Relaxed structures from a DFT study of interstitial N near the interface of SiO2 on Si3N4

They can include metastable forms and reference structures, such as a clean host or a free molecule. Learned potentials proposed many of the starting structures, and made any amorphous part.

A periodic cell (H11N82O75Si97, charge +2, net moment 1 μB), relaxed in r2SCAN:
265
Lattice="11.3 0 0 0 11.3 0 0.0291 0.0511 25.4063" pbc="T T T"
O 6.31 10.121 0.135
Si 6.878 8.603 0.242
N 1.811 6.46 0.333
Si 3.22 9.713 0.293
O 10.506 10.573 0.313
O 8.984 5.892 0.392
N 10.731 7.85 0.436
Si 9.652 2.23 0.664
O 4.983 5.92 0.808
N 4.193 8.352 0.82
O 11.088 2.944 0.943
N 1.677 9.259 0.859
Si 1.157 2.008 1.06
Si 6.106 4.79 1.076
N 3.777 11.131 1.081
N 8.305 3.064 1.239
Si 3.478 3.815 1.321
Si 5.507 10.893 1.268
Si 10.025 6.601 1.402
N 6.257 1.025 1.596
O 2.553 2.532 1.693
N 5.086 3.501 1.727
N 9.275 0.855 1.844
N 6.641 7.955 1.845
Si 10.632 11.105 1.866
Si 7.77 1.568 2.034
N 11.225 5.51 1.994
Si 1.552 6.131 1.951
N 0.666 0.882 2.229
N 2.732 4.959 2.336
N 7.112 5.257 2.424
Si 5.036 8.405 2.373
Si 1.316 9.186 2.557
Si 5.522 2.142 2.713
Si 8.04 3.861 2.732
N 5.211 10.044 2.8
Si 7.409 6.893 2.929
N 9.159 7.067 2.929
H 10.28 9.036 2.913
N 10.989 9.76 2.855
Si 3.763 11.01 2.877
N 1.501 7.54 3.064
N 7.094 2.527 3.381
Si 10.992 4.628 3.435
H 3.696 6.823 3.468
N 2.386 10.18 3.504
N 4.312 1.256 3.636
N 9.476 3.888 3.69
N 4.444 7.463 3.703
H 9.694 1.499 3.83
Si 0.704 1.708 3.83
N 0.879 3.44 3.755
Si 2.396 4.245 3.847
N 10.453 1.342 4.476
N 11.192 6.004 4.65
Si 9.704 6.748 4.557
N 6.879 7.219 4.614
N 2.444 5.672 4.732
Si 1.38 6.93 4.708
N 1.951 1.147 4.908
N 3.438 3.52 4.998
Si 3.526 1.857 5.101
Si 1.897 10.716 5.082
H 7.381 2.395 5.178
Si 5.261 7.154 5.176
N 8.559 5.517 5.299
Si 9.044 3.879 5.377
N 0.332 10.406 5.669
Si 10.287 0.311 5.77
N 8.024 2.658 5.938
N 9.279 7.789 5.873
Si 3.312 4.977 5.967
Si 7.827 6.838 6.008
N 4.872 5.649 6.062
H 10.928 4.887 6.227
N 1.873 7.715 6.198
N 3.086 10.151 6.229
N 8.916 10.695 6.265
H 5.563 10.675 6.428
N 5.093 8.265 6.542
N 10.22 4.231 6.56
N 4.177 1.54 6.69
Si 3.374 8.531 6.777
Si 9.307 9.111 6.907
Si 4.289 11.138 6.969
N 10.751 0.871 7.297
N 2.274 5.187 7.371
Si 0.381 10.658 7.366
Si 7.447 2.486 7.543
Si 5.786 5.271 7.482
N 7.008 6.554 7.456
N 6.056 3.548 7.67
Si 1.834 6.819 7.727
Si 7.973 10.909 7.739
N 7.7 9.171 7.752
N 6.79 0.877 7.928
Si 6.331 8.148 7.868
N 10.764 9.321 7.946
N 1.652 0.232 8.141
Si 4.653 2.559 8.091
N 0.561 3.193 8.238
Si 10.232 3.816 8.214
N 3.18 7.705 8.318
Si 0.548 1.514 8.39
N 8.929 2.728 8.462
Si 1.944 4.095 8.63
N 4.224 10.85 8.704
N 3.233 3.093 8.885
N 4.892 5.549 8.899
N 0.581 6.989 8.92
Si 5.657 0.395 9.244
N 8.891 11.181 9.169
Si 0.235 8.639 9.289
Si 2.605 10.982 9.435
Si 9.436 1.477 9.545
N 10.172 4.926 9.504
Si 4.285 7.035 9.466
N 5.615 8.163 9.482
N 5.082 1.881 9.721
H 5.263 4.998 9.666
N 1.69 9.569 9.867
N 11.119 1.3 9.961
H 9.32 4.892 10.047
N 1.662 4.858 10.159
Si 0.202 5.782 10.158
N 6.475 10.682 10.309
Si 3.554 2.324 10.43
N 2.429 0.996 10.693
Si 8.067 11.227 10.659
Si 5.872 9.17 10.837
N 8.467 1.626 10.933
N 10.87 8.74 10.87
H 8.723 7.14 10.984
N 3.826 6.542 11.07
Si 0.673 0.876 11.382
Si 2.868 5.062 11.362
Si 1.144 9.236 11.456
N 3.629 3.524 11.713
Si 9.905 7.604 11.723
N 11.078 6.29 11.779
N 4.458 9.222 11.921
O 7.018 8.81 11.964
N 8.709 10.829 12.23
Si 3.697 7.694 12.349
N 0.978 10.678 12.304
Si 9.111 1.247 12.447
N 1.973 8.022 12.386
N 10.816 1.591 12.597
O 2.137 5.44 12.785
O 5.512 4.87 12.923
Si 1.043 6.636 12.892
Si 7.442 10.028 12.992
N 6.106 11.186 13.042
Si 4.633 10.371 13.212
Si 4.478 3.625 13.258
N 9.538 8.246 13.279
H 10.139 9.043 13.47
O 8.066 1.802 13.578
O 5.404 2.354 13.578
O 3.272 11.148 13.585
N 4.568 7.148 13.847
Si 1.71 10.688 13.842
Si 6.557 1.313 13.912
Si 5.972 6.052 13.93
O 7.383 6.883 13.89
Si 0.107 1.802 14.171
O 1.192 2.987 14.21
O 0.569 6.946 14.422
Si 8.391 8.014 14.524
O 3.558 3.8 14.625
O 0.876 0.455 14.685
O 1.731 9.322 14.705
N 7.547 9.547 14.66
N 4.96 9.918 14.997
O 10.212 2.056 15.204
O 6.242 5.181 15.279
Si 2.227 3.27 15.438
O 6.59 0.786 15.47
Si 4.167 7.532 15.47
Si 1.35 7.926 15.462
Si 6.538 10.488 15.728
N 4.284 9.252 15.814
O 2.694 7.095 15.876
O 9.092 7.821 15.956
O 2.468 1.85 16.239
O 1.453 4.309 16.458
O 5.397 7.202 16.471
Si 6.333 5.876 16.737
Si 10.206 1.962 16.816
O 10.507 5.852 16.818
O 0.68 8.332 16.852
O 8.757 1.424 17.237
Si 9.297 6.837 17.237
O 0.123 1.046 17.321
O 7.812 6.148 17.323
O 6.377 10.117 17.279
Si 1.722 0.909 17.392
Si 0.136 4.651 17.394
O 10.414 3.411 17.455
O 1.961 10.58 17.471
O 5.525 4.946 17.712
Si 1.186 9.279 18.098
O 4.787 2.683 18.417
Si 8.04 1.758 18.644
O 2.316 1.561 18.747
O 7.384 3.239 18.666
O 9.665 7.552 18.65
Si 5.896 10.788 18.71
O 4.402 0.094 18.779
Si 5.875 3.82 18.793
O 11.091 9.756 18.767
O 6.841 0.75 18.902
O 0.523 5.019 18.899
O 2.07 8.36 19.132
Si 3.873 1.587 19.173
Si 9.993 8.868 19.569
O 9.142 1.458 19.771
O 8.581 9.597 19.812
O 6.068 9.796 19.975
O 5.758 4.608 20.188
O 3.839 6.541 20.171
Si 2.497 7.441 20.436
Si 0.724 4.929 20.5
O 3.946 2.079 20.705
O 1.836 3.773 20.718
O 1.31 6.407 20.884
Si 7.401 9.827 20.914
Si 4.835 5.602 21.072
O 10.639 8.731 21.06
Si 8.994 0.969 21.31
O 10.649 4.523 21.315
Si 3.135 3.222 21.513
O 7.686 11.306 21.557
O 10.264 0.05 21.68
O 2.87 8.43 21.677
O 3.98 4.538 21.955
O 5.782 6.535 21.971
O 8.945 2.394 22.082
O 7.307 8.683 22.051
Si 10.867 9.934 22.158
O 1.142 10.249 22.386
Si 10.043 3.529 22.487
O 2.67 2.442 22.825
Si 6.816 7.368 22.882
Si 2.208 9.169 22.944
O 11.284 2.644 23.004
O 8.091 6.441 23.28
O 10.142 9.408 23.5
Si 1.407 2.909 23.68
O 9.355 4.298 23.747
O 1.443 4.595 23.745
O 1.286 8.11 23.772
O 3.684 6.525 23.994
O 3.248 9.776 24.049
Si 8.331 5.335 24.45
N 6.121 7.753 24.405
Si 2.542 5.482 24.561
H 9.581 1.748 24.717
O 1.505 1.853 24.914
O 6.908 4.751 25.025
Si 4.699 7.152 25.13
Si 9.965 9.244 25.085
O 3.357 4.219 25.18
Si 1.083 7.973 25.364
O 8.453 8.861 25.377

A periodic cell (H11N82O75Si97, charge +2, net moment 1 μB), relaxed in r2SCAN:
265
Lattice="11.3 0 0 0 11.3 0 0.0291 0.0511 25.4063" pbc="T T T"
O 6.316 10.124 0.14
Si 6.899 8.611 0.246
N 1.816 6.455 0.321
Si 3.233 9.713 0.3
O 10.535 10.583 0.303
O 8.966 5.926 0.408
N 10.74 7.856 0.422
Si 9.66 2.228 0.647
O 4.999 5.922 0.811
N 4.205 8.351 0.824
O 11.105 2.929 0.912
N 1.689 9.254 0.858
Si 1.179 2.002 1.045
Si 6.119 4.788 1.075
N 3.784 11.13 1.089
N 8.319 3.065 1.236
Si 3.49 3.815 1.321
Si 5.514 10.893 1.274
Si 10.032 6.615 1.402
N 6.265 1.026 1.597
O 2.565 2.532 1.697
N 5.097 3.502 1.731
N 9.283 0.851 1.829
N 6.657 7.961 1.847
Si 1.554 6.126 1.94
Si 10.644 11.107 1.858
Si 7.781 1.568 2.027
N 11.225 5.507 1.986
N 0.678 0.882 2.219
N 2.736 4.958 2.331
N 7.122 5.256 2.426
Si 5.049 8.404 2.373
Si 1.321 9.181 2.554
Si 5.531 2.14 2.716
Si 8.049 3.859 2.73
N 10.996 9.76 2.847
N 5.22 10.042 2.806
Si 7.419 6.893 2.928
N 9.168 7.073 2.932
H 10.283 9.042 2.917
Si 3.769 11.005 2.882
N 1.499 7.533 3.056
N 7.106 2.524 3.378
Si 10.994 4.624 3.43
H 3.702 6.818 3.45
N 2.39 10.172 3.505
N 4.319 1.252 3.638
N 0.88 3.435 3.746
N 9.482 3.878 3.69
N 4.447 7.456 3.693
H 9.692 1.51 3.83
Si 0.705 1.702 3.821
Si 2.396 4.238 3.84
N 10.453 1.328 4.466
N 11.192 5.992 4.648
Si 9.707 6.74 4.557
N 6.879 7.216 4.609
N 2.445 5.666 4.726
Si 1.378 6.921 4.699
N 1.948 1.14 4.903
N 3.433 3.512 4.995
Si 3.522 1.849 5.099
Si 1.889 10.709 5.079
H 7.381 2.382 5.172
Si 5.26 7.143 5.166
N 8.556 5.507 5.29
Si 9.04 3.87 5.375
N 0.323 10.399 5.665
Si 10.275 0.301 5.762
N 8.021 2.645 5.935
N 9.279 7.776 5.874
Si 3.306 4.969 5.962
N 4.871 5.635 6.046
Si 7.825 6.828 6
H 10.918 4.877 6.241
N 1.86 7.707 6.189
N 3.072 10.143 6.231
N 8.904 10.682 6.265
H 5.546 10.659 6.441
N 5.084 8.251 6.534
N 10.201 4.228 6.57
N 4.165 1.528 6.69
Si 3.363 8.521 6.765
Si 9.299 9.099 6.905
Si 4.271 11.128 6.975
N 10.728 0.857 7.294
N 2.262 5.177 7.365
N 7.005 6.538 7.445
Si 0.366 10.648 7.362
Si 7.433 2.468 7.538
Si 5.787 5.252 7.461
N 6.045 3.529 7.659
Si 1.819 6.809 7.718
N 7.692 9.154 7.75
Si 7.963 10.892 7.743
N 6.777 0.859 7.932
Si 6.325 8.13 7.858
N 10.754 9.307 7.943
N 1.627 0.225 8.145
Si 4.638 2.549 8.089
N 0.539 3.182 8.23
Si 10.21 3.805 8.223
N 3.165 7.698 8.304
Si 0.518 1.504 8.389
N 8.906 2.714 8.469
Si 1.924 4.08 8.62
N 4.201 10.841 8.709
N 3.217 3.085 8.88
N 4.885 5.531 8.869
N 0.572 6.972 8.922
Si 5.636 0.383 9.248
N 8.865 11.157 9.187
Si 0.222 8.623 9.287
Si 4.274 7.014 9.429
Si 2.579 10.974 9.441
N 10.151 4.915 9.513
N 5.608 8.141 9.468
Si 9.396 1.463 9.557
H 5.247 4.981 9.641
N 5.063 1.872 9.719
N 1.671 9.557 9.87
N 11.08 1.304 9.958
H 9.297 4.889 10.052
N 1.633 4.825 10.156
Si 0.186 5.767 10.165
N 6.437 10.673 10.334
Si 3.531 2.31 10.425
N 2.393 0.994 10.691
Si 8.032 11.201 10.677
Si 5.839 9.15 10.828
N 8.424 1.601 10.94
N 10.85 8.719 10.864
N 3.793 6.504 11.014
H 8.709 7.116 11.003
Si 2.847 5.033 11.344
Si 0.619 0.888 11.381
Si 1.115 9.235 11.457
N 3.615 3.506 11.711
Si 9.896 7.588 11.731
N 11.074 6.279 11.793
N 4.386 9.203 11.84
O 6.945 8.781 11.999
Si 3.677 7.656 12.272
N 0.894 10.689 12.284
N 8.616 10.816 12.269
N 1.964 8.023 12.392
Si 9.037 1.236 12.468
N 10.743 1.614 12.602
O 2.14 5.438 12.769
O 5.593 4.749 12.929
Si 1.044 6.627 12.906
Si 7.362 9.989 13.048
Si 4.497 10.311 13.164
N 5.993 11.089 13.17
Si 4.462 3.585 13.259
N 9.541 8.245 13.28
H 10.107 9.073 13.442
O 3.19 11.174 13.539
O 7.963 1.781 13.575
O 5.301 2.265 13.627
N 4.614 7.046 13.706
Si 1.623 10.742 13.817
Si 6.018 5.978 13.894
O 7.426 6.83 13.91
Si 6.478 1.254 13.972
Si 0.038 1.869 14.17
O 1.105 3.072 14.229
O 0.637 6.912 14.461
Si 8.411 8.001 14.539
O 3.519 3.821 14.6
O 0.84 0.54 14.658
O 1.539 9.396 14.68
N 7.535 9.514 14.713
N 4.441 9.385 14.772
O 10.15 2.073 15.228
O 6.18 5.207 15.316
Si 4.277 7.663 15.251
Si 2.19 3.31 15.428
O 6.619 0.773 15.531
Si 1.361 7.988 15.451
O 2.828 7.38 15.817
N 4.973 9.905 15.786
O 9.168 7.843 15.946
Si 6.655 10.488 15.885
O 2.439 1.879 16.204
O 5.454 7.384 16.33
O 1.465 4.361 16.474
Si 6.297 6.013 16.718
Si 10.204 1.964 16.842
O 10.474 5.841 16.849
O 0.716 8.293 16.88
Si 9.301 6.875 17.247
O 0.128 1.033 17.309
O 8.758 1.454 17.309
O 7.785 6.256 17.295
Si 1.732 0.914 17.364
Si 0.142 4.672 17.418
O 1.979 10.582 17.443
O 10.462 3.401 17.489
O 6.763 10.242 17.472
O 5.488 5.153 17.762
Si 1.207 9.286 18.097
O 4.797 2.8 18.344
O 7.398 3.375 18.584
O 4.509 0.169 18.675
O 2.369 1.566 18.699
Si 8.059 1.895 18.7
Si 5.878 3.941 18.749
O 9.663 7.59 18.662
O 11.107 9.777 18.749
Si 6.024 10.908 18.794
O 0.527 5.061 18.918
O 6.844 0.942 19.09
Si 3.935 1.648 19.094
O 2.089 8.391 19.151
Si 10.012 8.905 19.574
O 9.17 1.608 19.827
O 8.609 9.641 19.857
O 6.1 9.92 20.069
O 5.784 4.64 20.192
O 3.859 6.567 20.176
Si 2.519 7.465 20.447
Si 0.75 4.954 20.515
O 3.994 2.123 20.637
O 1.863 3.791 20.701
O 1.339 6.429 20.904
Si 7.449 9.878 20.981
Si 4.855 5.628 21.075
O 10.686 8.773 21.055
Si 9.043 1.032 21.343
O 10.685 4.548 21.347
Si 3.171 3.234 21.479
O 7.763 0.047 21.628
O 10.326 0.102 21.654
O 2.898 8.454 21.686
O 4.002 4.552 21.947
O 5.798 6.566 21.974
O 7.342 8.709 22.089
O 8.975 2.431 22.159
Si 10.903 9.98 22.152
O 1.177 10.281 22.402
Si 10.088 3.56 22.527
O 2.708 2.433 22.783
Si 6.838 7.382 22.892
O 11.325 2.652 23.017
Si 2.231 9.189 22.951
O 8.106 6.438 23.277
O 10.159 9.448 23.485
Si 1.462 2.906 23.663
O 1.492 4.592 23.72
O 9.416 4.334 23.793
O 1.302 8.126 23.767
O 3.708 6.532 23.997
O 3.273 9.784 24.058
N 6.144 7.755 24.416
Si 8.346 5.348 24.461
Si 2.568 5.485 24.555
H 9.571 1.748 24.702
O 1.567 1.859 24.904
O 6.923 4.749 25.024
Si 4.72 7.155 25.135
Si 9.984 9.26 25.07
O 3.379 4.221 25.18
Si 1.095 7.973 25.356
O 8.47 8.889 25.369

A periodic cell (H11N82O75Si97, charge +2, net moment 1 μB), relaxed in r2SCAN:
265
Lattice="11.3 0 0 0 11.3 0 0.0291 0.0511 25.4063" pbc="T T T"
O 6.308 10.139 0.134
Si 6.882 8.622 0.229
N 1.814 6.479 0.328
Si 3.214 9.734 0.299
O 10.521 10.583 0.304
O 8.983 5.905 0.374
N 10.727 7.864 0.413
Si 9.648 2.231 0.651
O 4.992 5.936 0.797
N 4.194 8.369 0.809
O 11.082 2.945 0.941
N 1.678 9.267 0.873
Si 1.157 2.015 1.044
Si 6.112 4.798 1.057
N 3.774 11.144 1.095
N 8.299 3.063 1.227
Si 3.48 3.825 1.31
Si 5.504 10.9 1.272
Si 10.03 6.609 1.377
N 6.255 1.03 1.602
O 2.554 2.54 1.673
N 5.089 3.511 1.719
N 9.275 0.854 1.835
N 6.647 7.966 1.83
Si 1.553 6.137 1.944
Si 10.638 11.108 1.857
Si 7.772 1.57 2.03
N 11.227 5.512 1.976
N 0.673 0.884 2.218
N 2.734 4.964 2.336
N 7.122 5.261 2.406
Si 5.04 8.408 2.359
Si 1.315 9.187 2.565
Si 5.521 2.152 2.711
Si 8.044 3.862 2.721
N 5.212 10.043 2.803
Si 7.419 6.898 2.903
N 9.17 7.071 2.909
H 10.277 9.044 2.913
N 10.989 9.765 2.855
Si 3.764 11.01 2.883
N 1.498 7.539 3.069
N 7.096 2.535 3.379
Si 11.001 4.614 3.41
H 3.714 6.796 3.425
N 2.389 10.175 3.514
N 4.312 1.26 3.637
N 0.887 3.428 3.743
N 9.49 3.863 3.671
N 4.447 7.447 3.675
H 9.7 1.484 3.837
Si 0.71 1.696 3.822
Si 2.399 4.239 3.845
N 10.463 1.32 4.478
Si 9.722 6.737 4.528
N 11.201 5.982 4.635
N 6.887 7.209 4.587
N 2.449 5.663 4.737
Si 1.382 6.917 4.709
N 1.949 1.133 4.914
N 3.428 3.507 5.008
Si 3.522 1.846 5.104
Si 5.266 7.127 5.141
Si 1.896 10.702 5.091
H 7.408 2.371 5.17
N 8.577 5.495 5.258
Si 9.065 3.859 5.364
N 0.335 10.382 5.683
Si 10.296 0.29 5.775
N 8.053 2.631 5.931
N 9.297 7.767 5.857
Si 3.308 4.965 5.973
N 4.881 5.621 6.026
Si 7.845 6.813 5.962
N 1.869 7.695 6.209
N 3.083 10.13 6.239
H 10.921 4.881 6.25
N 8.933 10.661 6.279
H 5.554 10.649 6.447
N 5.099 8.235 6.51
N 10.208 4.226 6.577
N 4.169 1.519 6.696
Si 3.38 8.507 6.768
Si 9.333 9.076 6.913
Si 4.278 11.119 6.978
N 10.741 0.844 7.308
N 2.271 5.174 7.389
Si 5.813 5.226 7.425
N 7.033 6.509 7.403
Si 0.378 10.635 7.381
Si 7.46 2.45 7.531
N 6.069 3.505 7.634
Si 1.833 6.809 7.747
Si 6.361 8.097 7.797
N 7.725 9.133 7.757
Si 7.998 10.876 7.756
N 6.804 0.84 7.92
N 10.782 9.29 7.981
Si 4.657 2.542 8.087
N 1.638 0.221 8.158
N 0.554 3.17 8.237
Si 10.227 3.802 8.234
N 3.197 7.689 8.316
Si 0.521 1.494 8.409
N 8.918 2.712 8.488
Si 1.939 4.063 8.636
N 4.217 10.831 8.714
N 4.917 5.492 8.834
N 3.25 3.088 8.898
N 0.615 6.982 8.983
Si 5.657 0.375 9.228
N 8.882 11.168 9.21
Si 0.263 8.638 9.349
Si 4.308 6.962 9.414
N 5.679 8.058 9.403
N 10.183 4.91 9.529
Si 2.595 10.99 9.453
Si 9.401 1.478 9.601
H 5.263 4.925 9.6
N 5.096 1.861 9.713
N 1.707 9.579 9.917
N 11.092 1.307 9.987
H 9.295 4.969 10.009
N 1.639 4.781 10.186
Si 0.216 5.757 10.203
N 6.462 10.646 10.297
Si 3.571 2.296 10.44
N 2.411 1.011 10.686
Si 5.96 9.089 10.695
Si 8.04 11.2 10.694
N 10.912 8.753 10.939
N 8.419 1.594 10.987
N 3.838 6.402 10.993
H 8.779 7.156 11.02
Si 0.643 0.912 11.415
Si 2.878 4.963 11.351
N 4.366 8.988 11.53
Si 1.182 9.278 11.525
N 3.649 3.455 11.752
N 11.12 6.278 11.834
Si 9.954 7.606 11.786
O 6.863 8.782 12.014
N 3.885 9.983 12.169
Si 3.678 7.478 12.3
N 8.572 10.784 12.284
N 2.021 8.006 12.39
N 1.006 10.75 12.354
Si 9.035 1.195 12.515
N 10.727 1.615 12.621
O 2.225 5.457 12.78
O 5.515 4.839 12.935
Si 1.098 6.629 12.941
Si 7.263 10.02 13.057
N 5.963 11.212 13.148
Si 4.491 3.602 13.318
N 9.587 8.23 13.333
H 10.115 9.081 13.505
O 8.05 1.701 13.722
N 4.671 7.203 13.713
Si 4.428 10.678 13.716
O 5.445 2.385 13.751
Si 5.997 6.041 13.912
O 7.45 6.805 13.88
O 3.096 0.252 13.98
Si 1.586 10.874 13.963
Si 6.526 1.264 14.078
O 1.202 2.997 14.143
Si 11.299 1.928 14.192
O 0.783 6.921 14.508
Si 8.386 8.004 14.533
O 3.531 3.809 14.644
O 1.578 9.446 14.668
N 7.473 9.476 14.673
O 0.581 0.516 14.76
N 4.763 9.691 15.061
O 10.206 2.389 15.263
O 6.139 5.238 15.314
Si 4.474 8.015 15.255
Si 2.18 3.293 15.424
Si 1.499 8.043 15.466
O 6.411 0.588 15.566
O 3.02 7.609 15.795
Si 6.294 10.242 15.753
O 9.083 7.845 15.973
O 2.356 1.883 16.244
O 5.614 7.484 16.298
O 1.408 4.356 16.422
Si 6.288 6.038 16.716
O 10.463 5.855 16.818
Si 10.173 2.096 16.859
O 0.789 8.283 16.876
O 8.688 1.59 17.17
Si 9.265 6.85 17.242
O 0.022 1.073 17.325
O 7.784 6.165 17.315
O 6.197 9.991 17.344
Si 1.625 0.952 17.411
Si 0.142 4.717 17.425
O 1.899 10.629 17.477
O 10.467 3.457 17.647
O 5.42 5.198 17.74
Si 1.169 9.301 18.106
O 4.648 2.835 18.331
Si 7.929 1.847 18.571
O 7.24 3.315 18.571
Si 5.756 3.96 18.719
O 9.627 7.553 18.664
O 11.037 9.752 18.714
Si 5.808 10.822 18.702
O 4.34 0.195 18.759
O 6.782 0.775 18.776
O 2.233 1.625 18.751
O 0.595 5.176 18.891
Si 3.808 1.692 19.122
O 2.052 8.446 19.189
Si 9.941 8.892 19.548
O 9.023 1.547 19.714
O 8.522 9.619 19.788
O 5.994 9.897 20.018
O 5.691 4.652 20.167
O 3.814 6.607 20.195
Si 0.731 5.017 20.498
Si 2.483 7.513 20.472
O 3.939 2.172 20.656
O 1.832 3.85 20.712
O 1.3 6.484 20.944
Si 7.358 9.884 20.903
O 10.601 8.785 21.037
Si 4.809 5.655 21.076
Si 8.958 1.031 21.248
O 10.649 4.579 21.288
O 7.664 0.064 21.534
Si 3.128 3.285 21.5
O 10.236 0.103 21.597
O 2.878 8.502 21.706
O 8.945 2.446 22.041
O 3.964 4.595 21.978
O 5.784 6.57 21.962
O 7.286 8.737 22.045
Si 10.832 9.997 22.122
O 1.107 10.301 22.378
Si 10.044 3.574 22.451
O 2.662 2.474 22.796
Si 6.814 7.41 22.867
O 11.279 2.681 22.976
Si 2.182 9.238 22.952
O 8.091 6.483 23.267
O 10.114 9.475 23.475
Si 1.4 2.933 23.658
O 9.355 4.334 23.718
O 1.44 4.616 23.746
O 1.275 8.163 23.776
O 3.682 6.55 23.988
O 3.22 9.841 24.061
Si 8.329 5.363 24.424
N 6.121 7.777 24.396
Si 2.545 5.501 24.552
H 9.582 1.757 24.701
O 1.497 1.874 24.892
O 6.912 4.767 25.005
Si 4.703 7.169 25.119
Si 9.966 9.267 25.058
O 3.363 4.24 25.172
Si 1.084 7.993 25.363
O 8.456 8.886 25.367
